First-principles data

Formula  Symmetry  Case  measured  Method  Remark  Resistivity from phonons at 300 K (in the basal plane) [μΩ cm]  Resistivity from phonons at 300 K (along c) [μΩ cm]  Electron-phonon coupling constant λ  Electrons' mean free path at 300 K [nm]
ScRhPtIn  #119  -  -  r2SCAN meta-GGA  -  29.50  3.571  0.177  18.03
ZrNbC₂  #166  -  Zr0.5Nb0.5C (alloy, Fm-3m): resistivity 68 μΩ cm (before irradiation)  r2SCAN meta-GGA  -  24.36  20.70  0.646  4.940
Ti₆Al₂As  #189  -  -  r2SCAN meta-GGA  -  123.4  15.22  0.253  4.994
Ga₂NAs  #156  (0001) plane strained biaxially by +1%, remaining dimensions unchanged  -  r2SCAN meta-GGA  -  43.52  72.10  0.247  13.57
Mg5Li  P-62m  -  -  DFT (PBEsol)  -  6.749  5.437  0.234  21.65
La₂Sc₂Sn₂N  #139  constrained to the La₂Sc₂Ge₂N lattice  -  r2SCAN meta-GGA  -  101.9  101.8  0.347  2.816
TiNiIn  #194  -  -  r2SCAN meta-GGA  -  68.68  20.15  0.602  3.321
TiTa₃V₂N₆  #155  constrained to the TiTa₃Nb₂N₆ lattice  -  r2SCAN meta-GGA  -  103.6  49.06  0.378  3.155
BaMg  #123  -  -  r2SCAN meta-GGA  -  29.04  29.51  0.371  6.520
WNi₃Cu₂  #123  constrained to the WNi₃Zn₂ lattice  -  r2SCAN meta-GGA  -  15.22  15.56  0.309  7.217
LaYSnSe  R3m  -  -  r2SCAN meta-GGA  doubtful  47.46  62.60  0.187  10.43
NbIrNiZn  #119  -  -  DFT (PBEsol)  doubtful  41.32  82.11  0.128  21.83